Calculations on orthorhombic Zr₂TaNbGe₂ (Immm) (biaxially strained by +1.5% in the (001) plane) with HSE06 yield a mean atomic volume of 18.9 Å3/atom.

Calculations on rhombohedral AuAgF₆ (R3̄) with PBEsol (remark: doubtful: two programs disagree under PBEsol) yield a bulk modulus B0 of 15 GPa.